First-principles data

According to ωB97M-V on a saddle from the learned potential OrbMol-v2, the oxidative addition reaction RhCl(PF3) + H2 → RhH2Cl(PF3) in the gas phase (remark: not checked against measurements; DFT didn't confirm this saddle) has a transition-state electronic energy relative to the separated reactants (singlet path, step 2 of 2) of -84.2 kJ/mol.
According to LC-ωPBE-D3(BJ)/SMD//B3LYP-D4, the aqueous cleavage of the Si-N bond of Si(OH)2-NH in the ring Si(OH)2NH(SiH2NH)2 (a cluster model of silicon nitride) by F⁻ (3 further explicit waters, etchant at 1 mol/L, associative path) (remark: this method missed its lab check) has a Gibbs energy of the reactant complex relative to the separated reactants (25 °C) of 29.7 kJ/mol, a Gibbs energy of the first transition state relative to the separated reactants (Si-F forms, 25 °C) of 51.8 kJ/mol, a Gibbs energy of the first intermediate relative to the separated reactants (adduct, 25 °C) of 52.1 kJ/mol, a Gibbs energy of the second transition state relative to the separated reactants (H transfer, 25 °C) of 72.5 kJ/mol, a Gibbs energy of the second intermediate relative to the separated reactants (adduct, 25 °C) of 65.6 kJ/mol and a Gibbs energy of the product complex relative to the separated reactants (25 °C) of -2.0 kJ/mol.
According to transition-state theory on optB88-vdW//r2SCAN+rVV10, HfCl4 adsorbed on a full inhibitor layer of acetic acid (bound by AcOH → C2H3O2* + ½ H2; 7.4 per nm²) on clean W(110) surface (1.48 nm² cell) (remark: not checked against measurements; with estimated vibrations) has a Arrhenius activation energy of molecular desorption (250 °C) of 0.94 eV, a log10 of the rate constant of molecular desorption in s⁻¹ (150 °C) of 7.1, a log10 of the rate constant of molecular desorption in s⁻¹ (250 °C) of 9.3 and a log10 of the rate constant of molecular desorption in s⁻¹ (350 °C) of 10.7.
According to ωB97M-V//ωB97X-D3(BJ), gaseous ZrCpCl2 (name: dichloro(cyclopentadienyl)zirconium) (remark: a ground state's spin is unsure; spin-contaminated) has a change in the anion's energy on relaxing from the neutral's geometry of -0.16 eV.
According to r2SCAN meta-GGA, mode I cleavage on (100) in ruthenium monoaluminide (Pm-3m, no. 221) (cut between atomic planes 1.49 Å apart, with Ru outermost on one side and Al on the other) has a density of broken bonds of 67.5 per nm² and a longitudinal elastic stiffness along the plane's normal of 344 GPa.
According to r2SCAN meta-GGA, polar Pca2₁ ZrO<sub>2</sub> containing Sc on 6.25% of cation sites together with compensating O-site vacancies on 1.56% of O sites ((001) film at -1% biaxial strain, one quasi-random Zr30Sc2O63 cell) (remark: not checked against measurements) has a lattice constant a of 5.223 Å, a lattice constant b of 5.020 Å and a lattice constant c of 5.139 Å.
At the r2SCAN+rVV10 level, phenylphosphonic acid adsorbed on clean Mo(110) surface (1.12 nm² cell) shows a shortest distance from the molecule's C to the surface's Mo of 2.18 Å, a shortest distance from the molecule's O to the surface's Mo of 2.19 Å, a shortest distance from the molecule's P to the surface's Mo of 3.09 Å, an elongation of the molecule's most stretched C-C bond on adsorption of 6 % and a net Bader charge of the adsorbed molecule of -1.41 e.
According to r2SCAN on HSE06 geometries, a pair made of an oxygen-site vacancy and oxygen-site carbon (V<sub>O</sub>–C<sub>O</sub>) in β-gallia (charge +1, spin 1/2, on the O site with 3 Ga at a mean 1.91 Å and the O site with 4 Ga at a mean 2.01 Å, about Cs symmetry, nucleus: Ga with 4 O at 1.88 to 2.17 Å and 1 C at 1.91 Å, 1.91 Å from the atom with the most spin, mean of 2 alike) (remark: this charge is never the stable one; the isotropic part lacks core polarization; in a test radical the isotropic part was over 25% off the all-electron value) has an isotropic ⁶⁹Ga hyperfine coupling a of -214 MHz and an axial ⁶⁹Ga hyperfine coupling b (A∥ = a + 2b) of 4.19 MHz.
According to ωB97M-V//PBE0-D3(BJ), the gas-phase reaction Zr(NMe2)3(hmds) → Zr(NMe2)3 + hmds (hmds: bis(trimethylsilyl)amido) (remark: not checked against measurements) has a bond dissociation enthalpy at 298 K of 467.5 kJ/mol, a Gibbs energy of reaction at 298 K and 1 bar of 401 kJ/mol, a Gibbs energy of reaction at 500 K and 1 bar of 354 kJ/mol and a Gibbs energy of reaction at 700 K and 1 bar of 308 kJ/mol.
At the harmonic transition-state theory on r2SCAN+rVV10//rev-vdW-DF2 level, splitting of chemisorbed SiBr<sub>3</sub>I into adsorbed SiBr<sub>3</sub> and an iodine adatom on Si-terminated MoSi<sub>2</sub>(112) with the tetragonal structure (remark: the same calculation in rev-vdW-DF2 missed its lab check on barriers) shows a log10 of the backward rate constant in s⁻¹ (300 °C, per site at unit coverages) of -4.8 and a log10 of the reaction probability per collision from the gas (300 °C) of -1.2.
According to r2SCAN on r2SCAN+rVV10 geometries, the reaction Si-O + H2O → Si-OH + H-O of one molecule with one Si-O bond in glassy ZrSiO<sub>4</sub> (mean over 3 typical bonds) (remark: barely checked against measurements; a learned potential made the glass; probably about 0.2 eV too low, to judge by coupled cluster on molecules; the search is unsure in glasses with a metal; at some sites the attacked bond doesn't fully break; at some sites a higher saddle may lie on the way; at some sites the H passes by way of another atom) has a transition-state energy (relative to the free gas and the empty glass) of 1.35 eV.
According to RPBE//rev-vdW-DF2, the reaction CNH* → CN* + H* on Al/Ni-terminated NiAl(110) has an activation barrier from the adsorbed reactant of 0.91 eV.
At the HISS level, a regular Si-Si bond with added 2 H near the interface of SiO2 on Si(001) (0.2 Å into the amorphous SiO2 from interface 2) (remark: one site in one model; one charge is only metastable; the passivant doesn't stay bonded at the defect; the same calculation in HSE06 missed its lab check) shows a transition level above valence band of Si (+2/0) of -0.45 eV.
According to ωB97M-V//ωB97X-D3(BJ), gaseous FeI2(CO)2⁻ (quartet, anion of: dicarbonyldiiodoiron) has an electronic energy of the doublet relative to the quartet of 0.51 eV.
According to RPBE on r2SCAN geometries, substitutional Ru on the Cu site at the maximum of the generalized stacking fault energy (GSFE) curve for 1/6[11-2] slip on the (111) plane in copper (Fm-3m, no. 225) (remark: not checked against measurements) has a segregation energy (on the site nearest the fault plane, negative if bound) of 0.029 eV and a segregation energy (on the lowest site near the fault, negative if bound) of -0.006 eV.
At the r2SCAN+rVV10 level, Be-doped zinc-blende Zn<sub>0.67</sub>Mg<sub>0.33</sub>O (16.7% of cations replaced) (stress-free, one quasi-random Zn24Mg16Be8O48 cell) (remark: not checked against measurements) shows a lattice constant a of 4.415 Å.